DFT results

When anti-K2NiF4-type Ba$_4$Bi$_2$O is calculated with r2SCAN+rVV10, the absolute value of eQV_zz/h at the oxygen nucleus is 3.07 MHz and the maximum oxygen nuclear quadrupole resonance (NQR) frequency is 0.922 MHz. When CaPd7Sb2 (I4/mmm) is calculated with r²SCAN, the absolute value of eQV_zz/h at the antimony nucleus is 73.5 MHz and the maximum antimony nuclear quadrupole resonance (NQR) frequency is 22.1 MHz. When ZnNiPt$_2$O$_6$ (Cmmm) is calculated with r2SCAN+U, the absolute value of eQV_zz/h at the nickel nucleus is 71.2 MHz and the maximum nickel nuclear quadrupole resonance (NQR) frequency is 35.6 MHz. When BaGaTeO$_6$ (P$\bar{3}$1c) is calculated with r²SCAN, the absolute value of eQV_zz/h at the gallium nucleus is 5.47 MHz, the maximum gallium nuclear quadrupole resonance (NQR) frequency is 2.74 MHz, the electric field gradient V$_{zz}$ at Te is 1.46 ×10²¹ V/m², the asymmetry parameter η of the Te EFG tensor is 0.00, the electric field gradient V$_{zz}$ at O is -8.62 ×10²¹ V/m² and the asymmetry parameter η of the O EFG tensor is 0.80. When InSiAs (Imm2) is calculated with r2SCAN+rVV10, the absolute value of eQV_zz/h at the arsenic nucleus is 52.4 MHz and the maximum arsenic nuclear quadrupole resonance (NQR) frequency is 28.1 MHz. When SrMnCr2O8 (P-3m1, No. 164) is calculated with r2SCAN+U, the absolute value of eQV_zz/h at the manganese nucleus is 18.3 MHz, the maximum manganese nuclear quadrupole resonance (NQR) frequency is 5.50 MHz, the electric field gradient V$_{zz}$ at Cr is 1.88 ×10²¹ V/m², the asymmetry parameter η of the Cr EFG tensor is 0.00, the absolute value of eQV_zz/h at the chromium nucleus is 6.81 MHz and the maximum chromium nuclear quadrupole resonance (NQR) frequency is 3.41 MHz. When In2GaAlSe6 (C2/c) is calculated with r2SCAN+rVV10, the absolute value of eQV_zz/h at the gallium nucleus is 8.38 MHz, the maximum gallium nuclear quadrupole resonance (NQR) frequency is 4.29 MHz, the electric field gradient V$_{zz}$ at Al is -0.25 ×10²¹ V/m², the asymmetry parameter η of the Al EFG tensor is 0.41, the absolute value of eQV_zz/h at the aluminum nucleus is 0.878 MHz and the maximum aluminum nuclear quadrupole resonance (NQR) frequency is 0.255 MHz. When C$_{10}$H$_{12}$ClNO$_3$S (P$\bar{1}$) is calculated with r2SCAN+rVV10, the absolute value of eQV_zz/h at the sulfur nucleus is 9.27 MHz, the maximum sulfur nuclear quadrupole resonance (NQR) frequency is 4.64 MHz, the electric field gradient V$_{zz}$ at Cl is 36.2 ×10²¹ V/m², the asymmetry parameter η of the Cl EFG tensor is 0.15, the absolute value of eQV_zz/h at the chlorine nucleus is 71.5 MHz and the maximum chlorine nuclear quadrupole resonance (NQR) frequency is 35.9 MHz. When KBiHgF$_6$ (P$\bar{3}$1c) is calculated with r²SCAN, the absolute value of eQV_zz/h at the bismuth nucleus is 145 MHz, the maximum bismuth nuclear quadrupole resonance (NQR) frequency is 24.2 MHz, the electric field gradient V$_{zz}$ at F is 6.26 ×10²¹ V/m² and the asymmetry parameter η of the F EFG tensor is 0.83. When Ce2Ru2Al (Cmce) is calculated with r²SCAN, the absolute value of eQV_zz/h at the aluminum nucleus is 13.0 MHz and the maximum aluminum nuclear quadrupole resonance (NQR) frequency is 3.49 MHz. We ran r²SCAN on Y$_3$NS$_2$ (Immm) and found that its absolute value of eQV_zz/h at the sulfur nucleus is 2.17 MHz and its maximum sulfur nuclear quadrupole resonance (NQR) frequency is 1.10 MHz. When Ba2ScWO6 (R-3m) is calculated with r2SCAN+U, the absolute value of eQV_zz/h at the oxygen nucleus is 1.43 MHz and the maximum oxygen nuclear quadrupole resonance (NQR) frequency is 0.385 MHz.